Simulation summary

[r2SCAN] Sr2TeSeV4O16 (C2/m, no. 12): shortest O–neighbor distance in the first coordination shell = 1.646 angstrom, first-shell O bond distance (max.) = 1.764 angstrom
[PBEsol] Co3RbO6 (C2/m, no. 12): shortest O–neighbor distance in the first coordination shell = 1.865 angstrom, first-shell O bond distance (max.) = 1.870 angstrom
[r²SCAN+D3(BJ)] CH7N7O4 (Pc): shortest O–neighbor distance in the first coordination shell = 1.222 angstrom, first-shell O bond distance (max.) = 1.244 angstrom